Calculated properties

PBEsol ΔSCF on r2SCAN+rVV10 geometries run on clean Mo(110), C atom (bonded to H and 2 N, and to Mo of the surface) of intact adsorbed imidazole, areal coverage of 0.89 per square nanometer (remark: its lab check passed, but had no case like this) finished: core-level C 1s binding energy (from the Fermi level, calibrated to one measured line) = 285.33 eV
ωB97M(2)//PBE0-D3(BJ) run on gas-phase reaction InMe2(Me-amd) → InMe2 + Me-amd, Me-amd: N,N'-dimethylacetamidinato (remark: not checked against measurements) finished: bond dissociation enthalpy at 298 K = 363.6 kJ/mol
transition-state theory on HSE06-D3(BJ)//r2SCAN+rVV10 run on 4H-SiC(0001), with one H on each top Si atom, etch step (*C)3SiH + HF(g) + HF(g) → (*C)3SiF + HF(g) + H2(g) (HF replacing H, with a second HF as the proton's relay), 0.98 nm² cell (remark: r2SCAN+rVV10 missed its lab check on barriers; on the hexagonally stacked one of this polytype's two terraces) finished: log10 of the rate constant of crossing the barrier in s⁻¹ (from the adsorbed state, 25 °C) = -16.1, log10 of the rate constant of crossing the barrier in s⁻¹ (from the adsorbed state, 250 °C) = -4.7, log10 of the rate constant of crossing the barrier in s⁻¹ (from the adsorbed state, 600 °C) = 1.2
r2SCAN with a full core hole run on amorphous InGaZnO4 (cooled at 270 K/ps), O atom (neighbours Ga at 1.91 Å (which has 4 O), Zn at 1.97 Å (4 O), Zn at 2.05 Å (5 O), In at 2.63 Å (6 O); 1.75 Å from the defect) at an O vacancy (charge +2; the missing O was bonded to 1 In, 1 Ga and 1 Zn; nearest metals Ga at 1.7 Å, Zn at 2.4 Å, In at 2.9 Å, Zn at 3.1 Å and In at 3.6 Å), 1 eV broadening, energy scale calibrated to ZnO's measured peak (remark: such values missed their lab check; a learned potential made the glass; the structure isn't a minimum in HSE06) finished: onset of the O K-edge absorption (where the cross-section reaches 0.25 Mb) = 531.67 eV, centroid of the O K-edge absorption (over 528 to 548 eV) = 538.30 eV, peak energy of the O K-edge absorption (1st of 3 peaks) = 532.7 eV, peak energy of the O K-edge absorption (2nd of 3 peaks) = 535.2 eV, peak energy of the O K-edge absorption (3rd of 3 peaks) = 542.0 eV
PBE0-D3(BJ)//ωB97X-D3(BJ) run on reaction CoF(CO)(g) → CoF(g) + CO(g) (remark: not checked against measurements; a ground state's spin is unsure) finished: bond dissociation energy at 0 K = 2.04 eV
HSE06 on r2SCAN+rVV10 geometries run on polar o-ZrO2 (Pca21) with 12.5% Y on the cation sublattice, 3.12% compensating vacancies on the O sublattice and sequential dopant filling of neighboring cation planes normal to the a axis, Zr28Y4O62 cell at zero stress, coherent polarization reversal in which polar layers become spacers and vice versa (remark: the polar phase is strongly distorted) finished: calculated band gap (at the transition state) = 4.7 eV
r2SCAN with half a core hole run on amorphous In-Ga-Zn oxide (In:Ga:Zn = 3:1:2), O atom (of a hydroxyl; neighbours In at 2.11 Å (which has 5 O), In at 2.14 Å (6 O); H at 0.988 Å; 0.99 Å from the defect) at interstitial H (charge +1; as a hydroxyl; nearest metals In at 2.4 Å, In at 2.6 Å, In at 2.8 Å, In at 2.9 Å and In at 3.4 Å) (remark: such values missed their lab check; a learned potential made the glass) finished: shift of the onset of the O K-edge absorption (relative to the same atom without the defect) = 1.85 eV, shift of the centroid of the O K-edge absorption (relative to the same atom without the defect) = 1.71 eV
r2SCAN run on Si2CN4 in Aea2, F on N's site, on the 8b site with 1 C neighbours at a mean 1.21 Å finished: distance from the F atom to its nearest neighbour, Si (charge 0) = 1.58 Å, displacement of the F atom from the lattice site (charge 0) = 0.34 Å
r2SCAN run on 1.3×10²¹ cm⁻³ Ga-doped SiC (polytype 4H, P63mc, Si-site dopant fraction 2.78%), uncharged dopants in a regular array, each on a hexagonal site next to 4 carbon atoms, r2SCAN lattice as before doping, 3m symmetry at the dopant, SOC ignored (remark: not checked against measurements; another form is close in energy, and other methods may prefer it) finished: dopant scattering potential for holes (rms matrix element times cell volume, between states 0.79 Å⁻¹ apart and 0.27 eV from the band edge) = 91 eV Å³
LDA run on monoclinic (P21/c) HfO2 with La on 6.25% of the cation sites and compensating vacancies on 1.56% of the O sites, clamped to the polar phase's (001) plane at -2% biaxial strain, in its own lowest orientation, one quasi-random Hf30La2O63 cell (remark: not checked against measurements) finished: mean static permittivity (at fixed strain) = 17.4, static permittivity normal to the film (at fixed strain, with its long axis along the film's normal and its twofold axis in the film's plane) = 15.2, mean optical permittivity = 5.03, lowest principal static permittivity (at fixed strain) = 14.9, middle principal static permittivity (at fixed strain) = 18.2, highest principal static permittivity (at fixed strain) = 19.1
r2SCAN+rVV10//rev-vdW-DF2 run on reaction Si(CH3)3(OC(CF3)(CHC(CF3)(O)))* → hfac* + Si(CH3)3* on Ru(0001), hfac: hexafluoroacetylacetonate (remark: not checked against measurements) finished: reaction energy (each species adsorbed separately) = -0.06 eV
PBEsol run on hydroxylated (-111) surface of monoclinic HfO2 with 2.3 terminal OH/nm² and 2.3 bridging OH/nm², band of the bend of OH bonded to Hf (the higher in wavenumber of 2 such; one mode per cell) at the reacting site after the step O-H* + HfI4 → O-HfI3* + HI, simulation cell of 1.3 nm² (remark: not checked against measurements; the product may have lower forms) finished: infrared intensity (per cell, field normal to the surface) = 1.1 km/mol
LDA run on Zn-Ta co-doped wurtzite AlN with 4.17% Zn and 2.08% Ta on the cation sites, no applied stress, one SQS realization with cell contents Al45Zn2TaN48 (remark: not checked against measurements) finished: lattice constant a = 3.102 Å, lattice constant c = 4.960 Å
ωB97M-V/C-PCM//B3LYP-D4 with no outer waters and a literature proton hydration energy run on the aqueous equilibrium [Cd(NO3)(H2O)5]⁺ ⇌ [Cd(NO3)(OH)(H2O)4] + H⁺, ligand, in any protonation state: nitrate (remark: the same calculation in ωB97M-V/SMD missed its lab check) finished: pKa at 25 °C = 11.0
RPBE-D3//r2SCAN+rVV10 run on Si(OEt)4 adsorbed on a free monolayer of h-BN, associative (non-dissociative) adsorption at 0.74 nm⁻² (remark: not checked against measurements) finished: adsorption energy (negative if bound) = -0.68 eV
rev-vdW-DF2//r2SCAN+rVV10 run on a-Si3N4 surface bearing 4.3 NH2 groups and 4.3 NH groups per nm², reaction C4H11O3Si* + H* → C4H10 + H2O3Si* at a full inhibitor layer of butyltrihydroxysilane (bound by Si(nBu)(OH)3 + NH2* → SiC4H11O3* + NH3; 3.4 per nm²), supercell area of 1.16 nm² (remark: r2SCAN+rVV10 missed its lab check on layers' densities and losses; its edge-sharing tetrahedra may be unusually reactive; one patch of a glass that a learned potential made; the slab has a lower form) finished: activation barrier = 3.06 eV, reaction energy (to the adsorbed products) = -0.14 eV, reaction energy (to the separated products) = 0.13 eV, desorption energy of the gaseous product = 0.27 eV